Computed values

According to r2SCAN+U, As₂HfMnO₈ (I4̄m2) has an rms thermal displacement of O atoms parallel to c at 298 K of 0.077 Å and a √⟨u_⊥c²⟩ of O at 298 K of 0.094 Å.
According to r2SCAN+rVV10, Bi₂Se₂Te (R3m) has an energy above the convex hull of 1 meV per atom, an E_coh per atom of 2.99 eV/atom, a density of 7.55 g/cm³ and an energy of formation including the spin-orbit interaction of -0.297 eV/atom. Experimentally, Bi2Se2Te (tetradymite structure, R-3m) has a density of 7.94 g/cm³ (from X-ray cell). Experimentally, Bi2Se2Te (R-3m) has a formation enthalpy of -128 kJ/mol, or -0.265 eV/atom.